Simulation summary

| crystal | symmetry | system | theory | remark | result |
|---|---|---|---|---|---|
| K4CdCl6 | R-3c | neutral K vacancy (8-fold site), 44-atom cell | DFT-HSE06 | doubtful: the k-mesh, or the interpolation on it, may be too coarse | theoretical widest DOS gap near the Fermi level EF 5.287 eV; theoretical energy separation between the highest filled and lowest empty states 0.081 eV |
| 1T-CrTe2 | #164 | - | r2SCAN+rVV10 | - | theoretical E_gap 0.00 eV |